Calculated properties

B2InN4Y (Cm), (010) surface, slab thickness = 4.3 Å
functional: GGA-PBE
IP: 4.15 eV

In2GaAlSb4 (P1)
functional: MACE-MPA-0 (machine-learned potential)
average volume per atom: 32.9 Å3/atom

24H-cadmium diiodide, ultrathin sheet, layer number N = 1
functional: optB88-vdW
calculated band gap Eg: 2.61 eV
experimental value: bulk CdI2 (phase not stated): band gap 3.5 eV

gold (Au), (111) surface, slab thickness = 14.5 Å
functional: revPBE
remark: doubtful: it includes the strain energy of another functional's geometry
surface formation energy: 0.88 J/m^2
experimental value: Au (fcc, Fm-3m): mean surface energy 1.4 J/m² (solid surface tension)

InN5Sc4 (C2/m)
functional: HSE06+D3(BJ)
calculated band gap Eg: 1.78 eV

Al3InLa2 (Pmm2), substitutional mercury impurity at the aluminum site (next to 3 Al), on 1 of 12 sublattice sites
functional: GGA-PBEsol
near-Fermi-level density of states (DOS, window half-width ≈ 0.4 eV): 0.593 states/eV per atom

As2PSi3, ultrathin sheet
functional: WC
remark: doubtful: it includes the strain energy of another functional's geometry
mixing enthalpy ΔH_mix with respect to SiP and SiAs in the same 2D structure: 6.191 meV per atom

NbO8Ti2V (Immm)
functional: GGA-PBE
ΔHf: -2.78 eV/atom